Q: What does DFT-HSE06 give for CaGeO8P2 (C2/m)?
A: The ⟨d⟩ from the Ca site to its 6 NNs is 2.458 angstrom.

Task: estimate the DFT-r2SCAN result for CaWO4 (P2/c).
Answer: ⟨d⟩ from the Ca site to its 6 NNs 2.367 angstrom